Simulation summary

When the conversion of adsorbed CH2NCCH and adsorbed oxygen into adsorbed CHCNCH and adsorbed OH on Ru(10-11) is calculated with optB88-vdW//rev-vdW-DF2 (remark: the same calculation in rev-vdW-DF2 missed its lab check), the activation barrier from the separately adsorbed reactants is 1.96 eV.
We ran r2SCAN on the 90° Shockley partial in aluminum phosphide (AlP) in No. 216 (Burgers vector 1/6⟨112⟩, line along ⟨110⟩, glide plane (111), core structure: glide set, with the double-period reconstruction, dipole array with cores 19 Å apart) (remark: not checked against measurements) and found that its smallest bond angle (at the P core) is 93 degrees, its largest bond angle (at the P core) is 133 degrees, its lowest change in an atom's Voronoi volume from the bulk (at the P core) is -6.4 % and its highest change in an atom's Voronoi volume from the bulk (at the P core) is 6.0 %.
When the Co(i) defect in ordered In0.125Al0.875N in No. 8 (ordered phase of the alloy) is calculated with HSE06, the distance from the Co atom to its nearest neighbour, N (charge +3) is 1.94 Å, the distance from the Co atom to its nearest neighbour, N (charge +2) is 1.96 Å, the distance from the Co atom to its nearest neighbour, N (charge +1) is 2.08 Å, the distance from the Co atom to its nearest neighbour, N (charge 0) is 1.85 Å and the distance from the Co atom to its nearest neighbour, N (charge -1) is 1.94 Å.
When a two-atom system of uncharged Ar and Ag in free space (energies in the center-of-mass system, collision at zero impact parameter, lowest state found) is calculated with scalar-relativistic r2SCAN (remark: not checked against measurements), the distance of closest approach (at 1 eV) is 2.192 Å, the distance of closest approach (at 3 eV) is 1.910 Å, the distance of closest approach (at 10 eV) is 1.613 Å, the distance of closest approach (at 30 eV) is 1.342 Å, the distance of closest approach (at 100 eV) is 1.046 Å and the distance of closest approach (at 300 eV) is 0.809 Å.
When AlBr* + H* → Al* + HBr* on Al/Sc-terminated Al3Sc(111) is calculated with optB88-vdW//rev-vdW-DF2 (remark: the same calculation in rev-vdW-DF2 missed its lab check; only an estimate, as no saddle converged; the top lies below the separated reactants or products), the activation barrier from the separately adsorbed reactants is 1.70 eV.
When the (W(Hf)–O(i)) defect complex in ordered Hf0.5Zr0.5O2 in No. 7 (ferroelectric orthorhombic phase with alternating (001) planes of Hf and Zr, q = +2, at the O site neighboring 2 Zr at 2.04–2.16 Å and 1 Hf at 2.13 Å) is calculated with r2SCAN (remark: such values missed their lab check, which had only other elements), the initial-state Zr 3d binding-energy shift from the perfect crystal (one atom 2.7 Å from the defect's centre) is 0.23 eV, the initial-state Zr 3d binding-energy shift from the perfect crystal (one atom 2.9 Å from the defect's centre) is 0.29 eV and the initial-state Hf 4f binding-energy shift from the perfect crystal (one atom 3.9 Å from the defect's centre) is 0.31 eV.
When gaseous Ta(SH)5 (name: pentakis(sulfanyl)tantalum) is calculated with ωB97X-D3(BJ), the zero-point energy is 1.309 eV.
When a Hf atom (bonded to 7 O at 2.17 to 2.32 Å and 1 N at 2.39 Å; 2.7 Å into the amorphous HfO2 from the electrode's outer plane) in a stack of a-HfO2 between two TaN(001) contacts is calculated with LAK ΔSCF on r2SCAN geometries (remark: atoms' shifts narrowly missed their lab check; one small model of the interface; the oxide's binding energies are probably too high), the difference of the Hf 4f binding energy from that of gaseous HfF4 (the solid's counted from the Fermi level, and the gas's from the vacuum level) is -8.54 eV.
When the gas-phase dissociative ionization e⁻ + AlBr3(SMe2) → AlBr2(SMe2) + Br⁺ + 2 e⁻ is calculated with CCSD(T)//ωB97X-D3(BJ) (remark: not checked against measurements), the thermochemical threshold energy at 0 K is 16.16 eV.
We ran ωB97M-V//ωB97X-D3(BJ) on the gas-phase dissociation AsH2(OiPr)⁺ → AsH(OiPr)⁺ + H (remark: not checked against measurements; the ion is at best metastable) and found that its dissociation energy at 0 K is 1.68 eV.
When P on Si's site next to a vacancy of N in β-Si3N4 in P63/m (charge -3, spin 1/2, on the N site with 3 Si at a mean 1.74 Å, about Cs symmetry, nucleus: Si with 4 N at 1.63 to 1.78 Å, 4.07 Å from the atom with the most spin) is calculated with HSE06 (remark: its atoms moved far from the named sites), the net spin on the atom (in its Voronoi cell) is 0.013 electrons, the net s spin on the atom (in its PAW sphere) is 0.003 electrons, the net p spin on the atom (in its PAW sphere) is 0.004 electrons and the net d spin on the atom (in its PAW sphere) is 0.004 electrons.
When [ReO2F3(HF)] in water (distorted octahedral, S = 0) is calculated with B3LYP-D4/C-PCM with no outer waters, the F-H bond length of the most positive H is 0.944 Å, the zero-point energy is 63.9 kJ/mol and the coordination number of Re is 6.